transition-state theory on optB88-vdW//r2SCAN+rVV10 gives the reaction O-[C3H9Si]* + MoO2Cl2 → O-MoOCl2(O[C3H9Si])* at a full inhibitor layer of (dimethylamino)trimethylsilane (bound by SiMe3(NMe2) + H* → SiC3H9* + C2H7N; 2.5 per nm²) on α-cristobalite SiO2(101) with 4.9 single silanols per nm² (1.63 nm² cell, gas at 10 Pa) (remark: not checked against measurements; the product can fall back, so it assumes a further step that takes 1 s; with estimated vibrations) a log10 of the net rate per site in s⁻¹, ignoring competing reactions (250 °C) of -15.8, a log10 of the net rate per site in s⁻¹, ignoring competing reactions (400 °C) of -12.7 and a log10 of the net rate per site in s⁻¹, ignoring competing reactions (550 °C) of -11.7.
transition-state theory on r2SCAN+rVV10 predicts that the reaction Ru(C6H6)(chd) → C12H13Ru* + H* (by C-H scission; Ru(C6H6)(chd) = (benzene)(1,3-cyclohexadiene)ruthenium) at a full inhibitor layer of (dimethylamino)trimethylsilane (bound by SiMe3(NMe2) → SiC5H14N* + ½ H2; 1.9 per nm²), less one molecule per cell, on bare Ru(0001) surface (supercell area 1.57 nm², p_gas = 10 Pa) (remark: not checked against measurements; a higher saddle may lie on the way; assumes that the H is carried off; with estimated vibrations) has a log10 of the net rate per site in s⁻¹, ignoring competing reactions (150 °C) of 4.2, a log10 of the net rate per site in s⁻¹, ignoring competing reactions (250 °C) of 4.2 and a log10 of the net rate per site in s⁻¹, ignoring competing reactions (350 °C) of 4.1.
transition-state theory on r2SCAN+rVV10 predicts that the reaction [C5H5N]H* + HfCl4 → [C5H5N]HfCl3* + HCl at a full inhibitor layer of pyridine (bound by pyridine + H* → C5H6N*; 1.4 per nm²), less one molecule per cell, on amorphous TiO2 with 4.1 OH per nm² (1.46 nm² cell, gas at 10 Pa) (remark: not checked against measurements; one patch of a glass that a learned potential made; with estimated vibrations) has a log10 of the net rate per site in s⁻¹, ignoring competing reactions (150 °C) of -21.2, a log10 of the net rate per site in s⁻¹, ignoring competing reactions (250 °C) of -14.7 and a log10 of the net rate per site in s⁻¹, ignoring competing reactions (350 °C) of -10.2.
transition-state theory on rev-vdW-DF2//r2SCAN+rVV10 gives the reaction O-H* + Ru(tmm)(CO)3 → O-Ru(CO)3(tmm·H)* (Ru(tmm)(CO)3 = tricarbonyl(trimethylenemethane)ruthenium) at a full inhibitor layer of bis(dimethylamino)dimethylsilane (bound by SiMe2(NMe2)2 + H* → SiC4H12N* + C2H7N; 2.3 per nm²) on hydroxylated monoclinic ZrO₂(1̄11) with 4.5 bridging OH nm⁻² (supercell area 1.33 nm², p_gas = 10 Pa) (remark: not checked against measurements; from a constrained structure, not a true saddle; other bonds change too; the final products' energy is unknown; the reference layer relaxed to a lower form; with estimated vibrations) a log10 of the net rate per site in s⁻¹, ignoring competing reactions (150 °C) of -52.1, a log10 of the net rate per site in s⁻¹, ignoring competing reactions (250 °C) of -42.2 and a log10 of the net rate per site in s⁻¹, ignoring competing reactions (350 °C) of -35.5.